Calculated properties

Task: estimate the r2SCAN result for Sc₂LaO₄ (Cmcm).
Answer: lowest plasma frequency of any direction 1.58 eV, highest plasma frequency of any direction 4.29 eV, plasma frequency along a 4.29 eV, plasma frequency along b 1.58 eV, plasma frequency along c 1.97 eV and root-mean-square Fermi velocity 4.62 10⁵ m/s

Q: What does r2SCAN give for Nb₄N₅ (I4/m)?
A: The lowest plasma frequency of any direction is 2.88 eV, the highest plasma frequency of any direction is 7.74 eV, the plasma frequency along a is 2.88 eV, the plasma frequency along b is 2.88 eV, the plasma frequency along c is 7.74 eV and the root-mean-square Fermi velocity is 7.50 10⁵ m/s.

Q: What does r2SCAN give for TmHfN2 (R-3m)?
A: The lowest plasma frequency of any direction is 6.42 eV, the highest plasma frequency of any direction is 6.78 eV, the plasma frequency along a is 6.42 eV, the plasma frequency along b is 6.42 eV, the plasma frequency along c is 6.78 eV and the root-mean-square Fermi velocity is 9.88 10⁵ m/s.

Task: estimate the r2SCAN result for V5B6 (Cmmm).
Answer: lowest plasma frequency of any direction 4.00 eV, highest plasma frequency of any direction 4.24 eV, plasma frequency along a 4.00 eV, plasma frequency along b 4.10 eV, plasma frequency along c 4.24 eV and root-mean-square Fermi velocity 3.95 10⁵ m/s

Q: What does r2SCAN+D4 give for WTaSe₄ (P3̄m1)?
A: The lowest plasma frequency of any direction is 0.09 eV, the highest plasma frequency of any direction is 3.65 eV, the plasma frequency along a is 3.65 eV, the plasma frequency along b is 3.65 eV, the plasma frequency along c is 0.09 eV and the root-mean-square Fermi velocity is 5.02 10⁵ m/s.